Calculated properties

PBEsol at r2SCAN's lattice gives Al on Zr's site next to N on O's site in HfZrO4 (Pc) (polar orthorhombic phase, Hf and Zr in alternate (001) planes, charge +3, at a 3-fold site of O, C1 symmetry) an average distance between the defect N atom and 2 neighboring O atoms of 1.348 Å and an average distance between the defect Al atom and 3 neighboring O atoms of 1.836 Å.
r2SCAN predicts that Ga on Al's site next to N on O's site in alpha-Al2O3 (R-3c) (charge +3, C1 symmetry) has an average distance between the defect N atom and 2 neighboring O atoms of 1.497 Å and a total magnetic moment (spin contribution) of 0 μB.